{"formula": "Cd6 S2 Se5 Zn1", "sg": "R3m", "xc": "Stillinger-Weber (force field)", "remark": "without LO-TO splitting", "highest phonon wavenumber at q = 0 (without LO–TO splitting) [cm-1]": 363}
{"formula": "HfSn2S6", "sg": "R-3", "case": "at 0.5 GPa", "xc": "PET-OMAD-S+D3(BJ) (machine-learned potential)", "remark": "without LO-TO splitting", "highest phonon wavenumber at q = 0 (without LO–TO splitting) [cm-1]": 332}
{"formula": "Os1 Ti3", "sg": "Immm", "xc": "LDA", "remark": "without LO-TO splitting", "highest phonon wavenumber at q = 0 (without LO–TO splitting) [cm-1]": 300}
{"formula": "AgCu", "sg": "P4/nmm", "xc": "r2SCAN", "remark": "without LO-TO splitting", "highest phonon wavenumber at q = 0 (without LO–TO splitting) [cm-1]": 214}
{"formula": "Ba1 In1 Pt1 Sn2", "sg": "Imm2", "xc": "r2SCAN", "remark": "without LO-TO splitting", "highest phonon wavenumber at q = 0 (without LO–TO splitting) [cm-1]": 171}
{"formula": "Cu4 Mg1 Sc1", "sg": "F4̄3m", "xc": "HISS", "remark": "without LO-TO splitting", "highest phonon wavenumber at q = 0 (without LO–TO splitting) [cm-1]": 284}
{"formula": "Ag1 Cu2", "sg": "P4/nmm", "xc": "HSE06", "remark": "without LO-TO splitting", "highest phonon wavenumber at q = 0 (without LO–TO splitting) [cm-1]": 215}
{"formula": "ScTaP2", "sg": "P4/mmm", "xc": "HSE06", "remark": "without LO-TO splitting", "highest phonon wavenumber at q = 0 (without LO–TO splitting) [cm-1]": 410}
{"formula": "Bi2 Se7 Sr2", "sg": "Imma", "xc": "SevenNet-0 (machine-learned potential)", "remark": "without LO-TO splitting", "highest phonon wavenumber at q = 0 (without LO–TO splitting) [cm-1]": 163}
{"formula": "YAl3N4", "sg": "I-42m", "case": "on the lattice of YGa3N4", "xc": "r2SCAN", "remark": "without LO-TO splitting", "highest phonon wavenumber at q = 0 (without LO–TO splitting) [cm-1]": 634}
{"formula": "Mo4Ir3Pt", "sg": "Cmm2", "xc": "PET-OMat-S (machine-learned potential)", "remark": "without LO-TO splitting", "highest phonon wavenumber at q = 0 (without LO–TO splitting) [cm-1]": 223}
{"formula": "F6 He2 Sr1 Ti1", "sg": "Fm3̄m", "xc": "r2SCAN+D3(BJ)", "remark": "without LO-TO splitting", "highest phonon wavenumber at q = 0 (without LO–TO splitting) [cm-1]": 646}
{"formula": "ordered Ba₂CuSb₁.₅P₀.₅", "sg": "Cm", "xc": "PBEsol", "remark": "without LO-TO splitting", "highest phonon wavenumber at q = 0 (without LO–TO splitting) [cm-1]": 281}
{"formula": "Hg2ZnSSe2", "sg": "Imm2", "case": "on the lattice of Cd2ZnSSe2", "xc": "PBEsol", "remark": "without LO-TO splitting", "highest phonon wavenumber at q = 0 (without LO–TO splitting) [cm-1]": 268}
{"formula": "Mo1 N3 Sc1", "sg": "Cmcm", "xc": "PET-OMAD-S (machine-learned potential)", "remark": "without LO-TO splitting", "highest phonon wavenumber at q = 0 (without LO–TO splitting) [cm-1]": 916}
{"formula": "Mg3 Ni2 Rh1", "sg": "P4/mmm", "xc": "HSE06", "remark": "without LO-TO splitting", "highest phonon wavenumber at q = 0 (without LO–TO splitting) [cm-1]": 324}